Calculated properties

[r2SCAN meta-GGA] Mo₂Ir₂C (R3̄m): E_form = -0.1 eV per atom
[r²SCAN+rVV10] HfCuSiAs (P4/nmm): atomic volume = 16 Å³/atom
[r²SCAN+rVV10] silver iodide (AgI) (F4̄3m): D_calc = 5.63 g/cm^3, formation energy ΔEcp relative to the most competing phases = 22 meV/atom, energy of cohesion = 2.56 eV per atom; vs measured: density = 5.67 g/cm³ (miersite, calculated from X-ray cell); AgI (phase not stated): cohesive energy = 453.23 kJ/mol (enthalpy of atomisation at 298 K)
[HSE06 hybrid DFT] Be(NH2)2 (I-42d): calculated band gap Eg = 5.1 eV
[r²SCAN+rVV10, quasi-harmonic to first order] Rb₄BeP₂ (R3̄m): r2SCAN-calculated average linear thermal expansivity at room temperature = 24.2 ppm/°C, r2SCAN Grüneisen parameter γ at room temperature = 1.18
[r²SCAN with independent particles and HSE06's gap, where absorption reaches 1 per μm] Sb12B2O21 (P1): absorption onset (α = 1 μm⁻¹) = 3.65 eV
[r²SCAN+rVV10] NaAsS₂ (C2/c): D_calc = 3.07 g/cm^3, formation energy ΔEcp relative to the most competing phases = 14 meV/atom, energy of cohesion = 3.29 eV per atom; vs measured: NaAsS2 (monoclinic, P21/c): density = 2.86 g/cm³ (directly measured density)
[r2SCAN meta-GGA] NaSrPt₂H₆ (P4/mmm): E_form = -0.5 eV per atom
[r2SCAN meta-GGA] nickel hydride (NiH) (P6₃/mmc): D_calc = 7.97 g/cm^3, formation energy ΔEcp relative to the most competing phases = 15 meV/atom, energy of cohesion = 3.49 eV per atom, N(EF) = 0.39 per eV per atom
[r²SCAN+rVV10 with independent particles and HSE06's gap] α-cadmium diphosphide: independent-particle electronic dielectric constant = 8.41, spread in the absorption edge across light polarizations = 0.02 eV, theoretical maximum solar cell efficiency for a film 500 nm thick = 10.4 %, α at λ = 589 nm = 0.00 per μm; vs measured: CdP2 (tetragonal): electronic permittivity = 8.1 (single crystal, in the basal plane, 300 K, infrared reflectivity oscillator fit)
[r2SCAN meta-GGA] LiPbP (P6₃mc): magnetic moment per atom = 0.0 μB/atom
[HSE06 hybrid DFT] CaIr₂P₂ (P3₂21): calculated smallest valence-to-conduction band separation at the same k-point = 0.75 eV